According to r2SCAN+rVV10, a 3-atom Zn nanocluster on a single-layer 1T-HfS2 nanosheet (lowest-energy 2D structure, lying flat) (remark: the flat form isn't level) has a shortest Zn-Zn distance in the cluster of 2.35 Å, a nearest-neighbor distance to a surface S atom of 2.38 Å, a total Bader charge of the cluster of 1.22 e, a cluster-projected net spin moment, Hirshfeld scheme of 0.0 μ_B and an adhesion energy relative to the free cluster frozen in its supported geometry (positive = bound) of 2.36 eV.